Simulation summary

Task: estimate the PBEsol result for the (001) surface plane of rock salt hafnium(III) nitride (13.6 Å film).
Answer: density of states within about 0.2 eV of the Fermi level 0.278 states/eV per atom